{"formula": "tetragonal ZnGeTeO6", "sg": "P42nm", "xc": "r²SCAN", "E_f [eV atom⁻¹]": -1.4}
{"formula": "cubic Rh2ScSb", "sg": "Fm-3m", "xc": "r²SCAN", "E_f [eV atom⁻¹]": -0.8}
{"formula": "orthorhombic Co2Fr5O7", "sg": "Fmmm", "xc": "r²SCAN+U", "E_f [eV atom⁻¹]": -1.2}
{"formula": "HfRuSi", "sg": "P-62m", "xc": "r²SCAN", "E_f [eV atom⁻¹]": -1.0}
{"formula": "cubic CuNi3N", "sg": "Pm-3m", "xc": "GGA-PBE", "E_f [eV atom⁻¹]": 0.0}
{"formula": "NbSeCl", "sg": "P63mc", "xc": "r²SCAN+rVV10", "E_f [eV atom⁻¹]": -1.3}
{"formula": "trigonal MgCs2Ge4", "sg": "P3m1", "xc": "r²SCAN", "E_f [eV atom⁻¹]": -0.1}
{"formula": "BaAlSiN3", "sg": "Cc", "xc": "r²SCAN", "E_f [eV atom⁻¹]": -1.4}
{"formula": "KGdTe2", "sg": "R-3m", "xc": "GGA-PBE", "E_f [eV atom⁻¹]": -1.4}
{"formula": "monoclinic Hf5Fe2O13", "sg": "C2/m", "xc": "GGA-PBE", "E_f [eV atom⁻¹]": -2.8}
{"formula": "CeMg2Si2-type Pd2BaAs2", "xc": "GGA-PBE", "E_f [eV atom⁻¹]": -0.8}
{"formula": "CoRuSbO6", "sg": "P42nm", "xc": "r²SCAN+U", "E_f [eV atom⁻¹]": -1.4}
{"formula": "tetragonal Cu3KO4", "sg": "P4/mmm", "xc": "r²SCANh", "E_f [eV atom⁻¹]": -0.9}
{"formula": "hexagonal BaSb", "sg": "P-62m", "xc": "r²SCAN+rVV10", "E_f [eV atom⁻¹]": -1.2}
{"formula": "orthorhombic RhNbSi", "sg": "Pnma", "xc": "GGA-PBEsol", "E_f [eV atom⁻¹]": -0.9}
{"formula": "monoclinic Cr2LiF6", "sg": "C2/c", "xc": "r²SCAN", "E_f [eV atom⁻¹]": -3.0}
{"formula": "Cs2AuAs", "sg": "Cmcm", "xc": "r²SCAN+rVV10", "E_f [eV atom⁻¹]": -0.6}
{"formula": "hexagonal LaSeF", "sg": "P63/mmc", "xc": "HSE06", "E_f [eV atom⁻¹]": -3.2}
{"formula": "monoclinic TcCoLa2O6", "sg": "P21/c", "xc": "r²SCAN+U", "E_f [eV atom⁻¹]": -2.8}
{"formula": "witherite (BaCO3)", "sg": "Pnma", "experiment": "formation enthalpy = -1218.8 kJ/mol (witherite, 298.15 K)", "xc": "HSE06", "E_f [eV atom⁻¹]": -2.4}
{"formula": "Ba3Bi2TeO9", "sg": "C2", "xc": "r²SCAN", "E_f [eV atom⁻¹]": -2.1}
{"formula": "monoclinic MoAgO2F4", "sg": "P2/m", "xc": "r²SCAN+U", "E_f [eV atom⁻¹]": -1.9}
{"formula": "rhombohedral Co3La5Te4", "sg": "R-3m", "xc": "r²SCAN", "E_f [eV atom⁻¹]": -1.2}
{"formula": "Cs2MgH4", "sg": "I4/mmm", "xc": "r²SCAN", "E_f [eV atom⁻¹]": -0.3}
{"formula": "LuCo2InO6", "sg": "Pmc21", "xc": "r²SCAN", "E_f [eV atom⁻¹]": -2.0}
{"formula": "hexagonal NaCl", "sg": "P63/mmc", "experiment": "NaCl (Fm-3m): formation enthalpy = -410 kJ/mol (298 K)", "xc": "GGA-PBE", "E_f [eV atom⁻¹]": -1.8}
{"formula": "hexagonal Co6LiP4", "sg": "P-6m2", "xc": "r²SCAN", "E_f [eV atom⁻¹]": -0.6}
{"formula": "triclinic VFe3O6", "sg": "P1", "xc": "r²SCAN+U", "E_f [eV atom⁻¹]": -1.9}
{"formula": "monoclinic Hg2P2Se6", "sg": "C2/c", "xc": "r²SCAN", "E_f [eV atom⁻¹]": -0.2}
{"formula": "KSrCoH6", "sg": "F-43m", "xc": "GGA-PBE", "E_f [eV atom⁻¹]": -0.2}
{"formula": "rhombohedral CrCoO3", "sg": "R3c", "xc": "r²SCAN+rVV10", "E_f [eV atom⁻¹]": -1.9}
{"formula": "triclinic Ni2CuLiO4", "sg": "P-1", "xc": "r²SCAN", "E_f [eV atom⁻¹]": -1.2}